Formula & Case & Functional & Remark & ¹⁷O quadrupolar coupling constant C_Q [MHz] \\
\hline
amorphous InGaZnO4 of low density (4.75 g/cm³) & O atom (bonded to 1 In, 1 Ga and 1 Zn at 1.84 to 2.12 Å), defect-free, quenched sample 5 & r2SCAN with semicore states & such values missed their lab check; a learned potential made the glass & 3.57 \\